Simulation summary

Task: estimate the r²SCAN result for neutral Li at an interstitial site (Li_i) in Ge5Si3 (space group P3m1) (supercell size: 32 atoms, chemical potential limit: Ge-rich) (remark: doubtful: it includes the strain energy of another functional's geometry).
Answer: defect formation enthalpy ΔHf 0.2 eV